Simulation summary

Task: estimate the HSE06 result for Cu on Hf's site in HfZrO4 (Pc) (polar orthorhombic phase, Hf and Zr in alternate (001) planes, charge +1, spin 2, about C1 symmetry) (remark: this charge is never the stable one; a lower, rearranged state exists).
Answer: total spin population on the Cu atoms 1.01 electrons, total spin population on the Hf atoms -0.03 electrons, total spin population on the O atoms 3.04 electrons and total spin population on the Zr atoms -0.03 electrons

Q: What does DD-PBE0 on HSE06 geometries give for a pair made of Al on a lattice site and the Cr interstitial in silicon (charge +1, spin 2, about Cs symmetry, nucleus: Si with 3 Si at 2.35 to 2.37 Å, 1 Al at 2.55 Å and 1 Cr at 2.65 Å, 2.65 Å from the atom with the most spin, mean of 2 alike)?
A: The ∫(ρ↑ − ρ↓) dV over the atom's Voronoi cell is 0.012 electrons.

Task: estimate the rev-vdW-DF2 on r2SCAN+rVV10 geometries result for the reaction Si-Si + HF → Si-F + H-Si of one molecule with one Si-Si bond in hydrogenated amorphous silicon carbide (SiC:H) with 42% H (modelled as Si40C44H60) (at one 2.4 Å bond picked for a low transition state, with the attacked Si bonded to 3 C and 1 Si, and the leaving Si to 3 C and 1 Si at angles of 96°, 101° and 118° to the bond) (remark: the same calculation in r2SCAN+rVV10 missed its lab check on reaction energies; the glass is a bond-switching model).
Answer: energy of reaction from the separated gas molecule and glass, negative when energetically favored -0.62 eV

Task: estimate the rev-vdW-DF2 result for CH3CH2CH2/Ru(0001).
Answer: net QTAIM charge on the adsorbate -0.23 e, change in work function due to adsorption of one adsorbate per 1.02 nm² -0.81 eV and highest harmonic wavenumber of the adsorbate 3018 cm-1

Q: What does PBE0-D3(BJ)//ωB97X-D3(BJ) give for the gas-phase dissociative electron attachment e⁻ + FeCp(CO)2 → Fe(CO)2 + Cp⁻ (remark: not checked against measurements)?
A: The thermochemical threshold Eth(0 K) is 2.10 eV.

Task: estimate the PBE0-D3(BJ) result for the gas-phase reaction SbH2(nPr) → SbH + C3H8 (remark: not checked against measurements; the products need a change of spin).
Answer: ΔH‡ (298 K), one step 173.4 kJ/mol and entropy of activation at 298 K and 1 bar (one step) 6 J/(mol K)

Task: estimate the r2SCAN+rVV10 result for the reaction O-H* + Si2Cl6 → O-Si(SiCl3)Cl2* + HCl on methyl-terminated amorphous SiO2 with residual OH (2.8 Si-CH3 and 1.4 OH per nm²), a model of SiOCH (simulation cell cross-section 1.45 nm²) (remark: one patch of a glass that a learned potential made; the slab may have a lower form).
Answer: transition-state Bader charge of the reacting O atom -1.57 e, transition-state Bader charge of the reacting H atom 0.63 e, transition-state Bader charge of the reacting Si atom 2.20 e and transition-state Bader charge of the reacting Cl atom -0.67 e

Q: What does LAK on r2SCAN geometries give for an H atom (of a hydroxyl; nearest O at 0.972 and 1.93 Å; its O has Ga at 1.94 Å (which has 6 O), Ga at 2.07 Å (5 O), Zn at 2.50 Å (5 O)) at interstitial H (charge -1; as a hydroxyl; nearest metals Ga at 2.4 Å, Ga at 2.5 Å, Zn at 2.5 Å, Ga at 2.6 Å and In at 2.7 Å) in amorphous InGaZnO4 generated with a cooling rate of 3 K/ps (remark: such values missed their lab check, which had only other elements; a learned potential made the glass; metals trap two of the electrons, and in HSE06 such forms are almost never as stable as charge +1; includes a lasting rearrangement of the glass)?
A: The electric quadrupole coupling constant C_Q of the ²H nucleus is 0.267 MHz and the asymmetry parameter η of the electric field gradient tensor is 0.03.

Task: estimate the ωB97X-D3(BJ) result for gaseous SiCl3(NH3) (name: amminetrichlorosilicon).
Answer: vibrational zero-point energy 1.170 eV, lowest harmonic vibrational wavenumber 97 cm-1 and highest vibrational frequency in the harmonic approximation 3643 cm-1

Q: What does RPBE on rescaled r2SCAN geometries give for the N–vacancy complex in copper (Fm-3m, no. 225) (N adjacent to 5 Cu) (remark: not checked against measurements)?
A: The binding energy Eb between the vacancy and the N interstitial (zero-point vibrations omitted, positive if binding is favourable) is 0.30 eV and the N–vacancy binding energy (relative to interstitial N, positive for attraction, with r2SCAN ZPE correction) is 0.30 eV.

Q: What does PBEsol give for hexagonal layered AlN with the atomic layers fixed flat (epitaxially strained to the (0001) plane of the wurtzite phase at +3% biaxial strain) (remark: not checked against measurements)?
A: The a is 3.206 Å and the c-axis lattice parameter is 4.257 Å.

Task: estimate the r2SCAN+rVV10//rev-vdW-DF2 result for the elementary step cyclo-C5* → CCCCC* on the Mo(321) surface (ring-C5: a ring of bare carbon atoms) (remark: the same calculation in rev-vdW-DF2 missed its lab check).
Answer: activation barrier relative to the adsorbed reactant 0.36 eV

Q: What does r²SCAN give for an In atom (bonded to 6 O; 3.61 Å from the defect) at an O vacancy holding one H (charge -1; as H on metal; the missing O was bonded to 1 In and 3 Zn; nearest metals Zn at 1.5 Å, Zn at 1.7 Å, Zn at 1.8 Å, Zn at 2.6 Å and Zn at 2.9 Å) in amorphous InZnO_x (In/Zn = 1/3) (remark: not checked against measurements; a learned potential made the glass; metals trap two of the electrons, and in HSE06 such forms are almost never as stable as charge +1; without the cell's charged background, about 0.2 eV higher per unit of positive charge; with the core hole its sign may differ)?
A: The initial-state contribution to the In 1s binding energy shift from the average over In atoms in the defect-free film is -0.38 eV and the initial-state In 1s core-level binding energy shift relative to the same atom in the defect-free structure is -0.03 eV.

Q: What does HSE06 give for a pair made of substitutional B on the Si site and a N vacancy in beta-silicon nitride (P63/m, no. 176) (charge -1, spin 1/2, on the N site with 3 Si at a mean 1.73 Å, about Cs symmetry, nucleus: N with 3 Si at 1.71 to 1.81 Å, 1.81 Å from the atom with the most spin, mean of 2 alike) (remark: this charge is never the stable one)?
A: The ¹⁴N HFC principal value Aii (lowest in magnitude) is 8.46 MHz, the nitrogen-14 hyperfine interaction tensor eigenvalue with the middle absolute value is 8.74 MHz, the largest-magnitude principal component of the nitrogen-14 hyperfine interaction is 10.3 MHz and the core contribution to A_iso(¹⁴N) is -0.10 MHz.

Q: What does rev-vdW-DF2 give for SiH adlayer on the Co/Si-terminated CoSi(100) surface (cell cross-section 1.17 nm^2) (remark: not checked against measurements; a forced packing, past saturation)?
A: The E_f per adsorbate at 15.4 nm⁻² (average, referenced to SiH4(g) and H2(g)) is -0.14 eV.

Task: estimate the one-shot HSE06 on r2SCAN+rVV10 orbitals and geometries result for a freestanding (010)-oriented ZrO2 thin film 6 cation layers thick, cut from the ferroelectric orthorhombic Pca2_1 phase (c-axis polarization, NH-for-O substitution on both sides of the slab (2 per side, cell area 27 Å²)) (remark: not checked against measurements; sensitive to the arrangement of H; the k-mesh can miss a band edge).
Answer: E_vac − E_VBM averaged over both surfaces 6.25 eV, electron affinity χ (two-surface average) 1.58 eV and computed electronic band gap (counting any surface states) 4.66 eV